We ran r²SCAN on Hg3SnS2F6 [P-3m1] and found that its effective mass of conduction electrons within the a–b plane is 0.66 m_e and its effective electron mass in the c direction is 0.77 m_e.

We ran HSE06 on CaInTaO5 [C2/c] and found that its computed minimum direct band gap is 4.55 eV, its computed band gap with SOC is 4.31 eV and its computed spin-orbit-corrected direct band-gap energy is 4.56 eV.

We ran HSE06 on LaB2O4Br [P-1] and found that its computed band gap is 5.50 eV.

When ordered Cs0.5K0.5HgSb [P-3m1] is calculated with r2SCAN+rVV10, the DOS at the Fermi level is 0.029 per eV per atom.